Simulation summary

Compound, Case, Method, Remark, Result
"Mo(110), with half a layer of O in threefold hollows (2×1)", "Cl atom (bonded to 3 Mo of the surface) of reacted HfCl4 (split into Cl3Hf (on Mo and O) and Cl (on Mo)), coverage 0.89 per nm²", PBEsol ΔSCF on r2SCAN+rVV10 geometries, not checked against measurements; other products may be lower, Cl 2p3/2 XPS chemical shift referenced to Cl bonded to Hf in the free HfCl4 molecule after addition of the adsorbate-free surface's work function -2.03 eV
amorphous Al2O3 bearing 7.2 OH groups per square nanometer, "Cl atom (bonded to Si; accepting an H bond from O; one of 2 alike) of intact adsorbed Si(nPr)Cl3, coverage = 0.90/nm2", PBEsol ΔSCF on r2SCAN+rVV10 geometries, "not checked against measurements; one small patch, and a learned potential made the glass; the surface is metastable, as it has a lower form; at best metastable, as a reacted form is lower; a bond of the surface opens", core-level Cl 2p3/2 binding-energy shift (relative to Cl bonded to Si in gaseous Si(nPr)Cl3) -2.58 eV
wurtzite (B4) ZnO with a bare (10-10) surface, "Cl atom (in Cl2Hf; bonded to Hf, and to Zn of the surface; one of 2 alike) of the adsorbed product of the step HfCl3* → HfCl2* + Cl* (earlier: HfCl4 dissociates at its bond to Cl), coverage = 0.75/nm2", HSE06 ΔSCF on r2SCAN+rVV10 geometries, not checked against measurements; the product may have lower forms, Cl 2p3/2 binding energy shift relative to Cl bonded to Hf in gas-phase HfCl4 -2.05 eV
fluorinated (-111) surface of monoclinic HfO2 with 18.3 F atoms per nm², "Cl atom (bonded to Mo; one of 2 alike) of intact adsorbed MoO2Cl2, coverage = 0.76/nm2", r2SCAN ΔSCF on r2SCAN+rVV10 geometries, "not checked against measurements; the surface is metastable, as it has a lower form; a bond of the surface opens", Cl 2p3/2 binding energy shift relative to Cl bonded to Mo in gas-phase MoO2Cl2 -0.44 eV; Cl 2p3/2 initial-state shift vs. Mo-bound Cl in MoO2Cl2(g) 0.79 eV; core-hole screening part of the Cl 2p3/2 CLS relative to Cl bonded to Mo in an isolated MoO2Cl2 molecule -1.23 eV
(10-10) face of beta-Si3N4 bearing 4.5 NH2 and 4.5 NH species per square nanometre, "Cl atom (in Cl3Hf; bonded to Hf; accepting an H bond from N; one of 2 alike) of the adsorbed product of the step N-H* + HfCl4 → N-HfCl3* + HCl, coverage = 0.76/nm2", HSE06 ΔSCF on r2SCAN+rVV10 geometries, not checked against measurements; the product may have lower forms, Cl 2p3/2 binding energy shift relative to Cl bonded to Hf in gas-phase HfCl4 -3.16 eV
bare Ir(111), "Cl atom (in Cl3MoO; bonded to Mo, and to Ir of the surface; Cl-Mo 2.38 Å, Cl-surface Ir 2.42 Å) of reacted MoOCl4 (split into Cl3MoO (on Ir) and Cl (on Ir)), coverage 0.98 per nm²", PBEsol ΔSCF on r2SCAN+rVV10 geometries, not checked against measurements; other products may be lower, Cl 2p3/2 XPS chemical shift referenced to Cl bonded to Mo in the free MoOCl4 molecule after addition of the adsorbate-free surface's work function -1.47 eV
α-cristobalite SiO2(101) surface with 4.9 single silanol groups per nm², "Cl atom (bonded to Sn; 4.5 Å above the adsorbate-free surface's top heavy atom) of intact adsorbed SnCl4, coverage = 0.61/nm2", HSE06 ΔSCF on r2SCAN+rVV10 geometries, not checked against measurements, Cl 2p3/2 binding energy shift relative to Cl bonded to Sn in gas-phase SnCl4 -1.58 eV
clean W(110), "Cl atom (in Cl2Ti; bonded to Ti, and to W of the surface; one of 2 alike) of reacted TiCl4 (split into Cl2Ti (on W) and 2 × Cl (on W)), coverage = 0.88/nm2", r2SCAN ΔSCF on r2SCAN+rVV10 geometries, not checked against measurements; other products may be lower, "Cl 2p3/2 XPS chemical shift referenced to Cl bonded to Ti in the free TiCl4 molecule after addition of the adsorbate-free surface's work function -2.14 eV; Cl 2p3/2 CLS in the initial-state approximation, relative to Cl bonded to Ti in gas-phase TiCl4, after addition of the adsorbate-free slab's work function 0.21 eV; final-state effect on the Cl 2p3/2 core-electron binding energy shift from Cl bonded to Ti in gaseous TiCl4, with energy scales aligned by adding the adsorbate-free surface's work function -2.35 eV"